Simulation summary

| Compound | Space group | System | Theory | Remark | Formation energy E_f [eV] |
|---|---|---|---|---|---|
| Zn2SeTe | R3m | neutral Zn-on-Se antisite, 28-atom cell, from the pure elements | PET-OMat-S (machine-learned potential) | - | 3.58 |
| Ca2Mg4AsBi3 | P3m1 | point defect Vac(Mg) (q = 0) (site 1 of 4), 30-atom supercell, referenced to the pure elements | DFT-PBEsol | - | 1.83 |
| platinum zinc phosphide Pt5ZnP | P4/mmm | point defect Zn(Pt) (q = 0) (12-fold site), 28-atom supercell, referenced to the pure elements | DFT-PBE | - | -0.47 |
| scandium aluminum nitride Sc7AlN8 | Cmmm | point defect Vac(Sc) (q = 0) (site 1 of 3), 32-atom supercell, referenced to the pure elements | DFT-PBE | doubtful: it includes the strain energy of another functional's geometry | 9.01 |
| gallium aluminum antimonide GaAl2Sb3 | Cm | point defect Vac(Sb) (q = 0) (site 1 of 4), 36-atom supercell, referenced to the pure elements | DFT-PBEsol | doubtful | 2.89 |
| perovskite-type RbNbO3 | Amm2 | neutral Nb vacancy, 30-atom cell, from the pure elements | MACE-MPA-0 (machine-learned potential) | - | 11.97 |
| MoTaTe4 | P-6m2 | neutral Te vacancy (next to 3 Mo), 24-atom cell, from the pure elements | rev-vdW-DF2 | - | 3.13 |
| pyrite-type zinc diselenide | Pa-3 | point defect Se(Zn) (q = 0), 24-atom supercell, Zn-rich conditions | DFT-PBEsol | - | 3.53 |
| KAuF4 (potassium tetrafluoroaurate) | I4/mcm | point defect Vac(F) (q = 0), 24-atom supercell, referenced to the pure elements | PBE+D3(BJ) | - | 2.94 |
| Sc3Al2N5 | C2/m | neutral Al-on-Sc antisite (site 1 of 2), 30-atom cell, from the pure elements | PET-MAD-S 1.6 (machine-learned potential) | - | 1.67 |
| mercury barium copper oxide HgBa2CuO4 | P4/mmm | point defect Vac(O) (q = 0) (5-fold site), 32-atom supercell, referenced to the pure elements | DFT-PBEsol | - | 2.24 |
| magnesium cadmium zinc oxide MgCd2ZnO4 | Amm2 | point defect Vac(Zn) (q = 0), 32-atom supercell, referenced to the pure elements | DFT (LDA) | doubtful: it includes the strain energy of another functional's geometry | 6.45 |
| sodium lithium manganese chloride Na4Li2MnCl8 | I4/mmm | point defect Li(Na) (q = 0), 30-atom supercell, referenced to the pure elements | DFT-PBE | - | 0.02 |
| rock-salt indium(III) nitride | Fm-3m | point defect Vac(N) (q = 0), 32-atom supercell, In-rich conditions | PET-MAD-S 1.6 (machine-learned potential) | - | 1.52 |
| W4Ge3Si5 | Amm2 | point defect Vac(W) (q = 0) (next to 6 Ge and 4 Si), 24-atom supercell, referenced to the pure elements | BLYP | doubtful: it includes the strain energy of another functional's geometry | 1.30 |
| Al2Ga2SbPAs2 | Fmm2 | point defect Vac(Ga) (q = 0), 32-atom supercell, referenced to the pure elements | DFT-r2SCAN | - | 3.64 |